At the r2SCAN level, monoclinic Be2Zn2Te3Se in Pm shows a ρ of 5.271 g/cm3, an avg. NN distance r_NN of 2.425 angstrom, a lattice parameter a of 6.721 angstrom, a lattice parameter b of 4.051 angstrom, a cell parameter along the c axis of 7.066 angstrom and a β angle of the conventional unit cell of 90.22 deg.

At the r2SCAN level, RbY2TlS4 in P-6m2 shows a ρ of 4.621 g/cm3, an avg. NN distance r_NN of 2.892 angstrom, a lattice parameter a of 4.036 angstrom, a cell parameter along the c axis of 15.18 angstrom and an average S-site bond length (3 nearest neighbors) of 2.762 angstrom.

According to r2SCAN, trigonal BaCa2Mg6Sb6 in P-31m has a ρ of 4.039 g/cm3, an avg. NN distance r_NN of 2.932 angstrom, a lattice parameter a of 8.158 angstrom, a cell parameter along the c axis of 7.803 angstrom, a mean bond length at the Ca site for 6-fold coordination of 3.346 angstrom and a mean bond length at the Ba site for 6-fold coordination of 3.417 angstrom.

According to PBEsol, ScMn3Pb2 in P-3m1 (remark: not the ground state) has a ρ of 9.626 g/cm3, an avg. NN distance r_NN of 2.621 angstrom, a lattice parameter a of 4.168 angstrom, a cell parameter along the c axis of 7.155 angstrom, a mean bond length at the Sc site for 11-fold coordination of 3.263 angstrom and a mean bond length at the Mn site for 11-fold coordination of 2.765 angstrom.